Calculated properties

[r2SCAN meta-GGA] Sc4AgCu2Ga intermetallic (space group R-3m), (10-10) face, 4.0 Å film: E_vac − EF = 3.3 eV
[BEEF-vdW] HfTaMn2 intermetallic (space group P4/mmm), (110) face, 6.5 Å film: E_vac − EF = 4.6 eV
[optB88-vdW] rock salt tin monoselenide(110) surface, 6.3 Å film: E_vac − EF = 4.4 eV; vs experimental value: SnSe (Pnma): work function = 3.9 eV
[HSE06 hybrid DFT] Ta2Pd (space group Fmmm), (110) surface, 13.8 Å film: E_vac − EF = 4.2 eV
[r²SCAN+D3(BJ)] zirconium tantalum selenide (Zr3TaSe8) (space group C2/m), 2D sheet, 1 layer: E_vac − EF = 5.1 eV
[HSE12s] NiZn2Al6 (space group P-62m), (10-10) surface, 11.9 Å film: E_vac − EF = 4.4 eV
[SG4] CaMg2Cu4 (space group I4/mmm), (100) surface, 6.6 Å film: E_vac − EF = 4.0 eV
[OFR2] ScZrZn2 intermetallic (space group Fm-3m), (110) face, 11.6 Å film: E_vac − EF = 3.9 eV
[TASK] WAs2 (space group C2/m), (010) surface, 9.9 Å film: E_vac − EF = 4.6 eV
[HSE06 hybrid DFT] silver bismuth fluoride (AgBi2F8) (space group C2/m), (110) face, 10.5 Å film: E_vac − EF = 7.1 eV
[WC] WNi8 intermetallic (space group I4/mmm), (001) face, 3.5 Å film: E_vac − EF = 4.6 eV
[r²SCAN+SOC] tantalum copper germanide (TaCuGe) (space group Pnma), (001) face, 14.7 Å film: E_vac − EF = 4.3 eV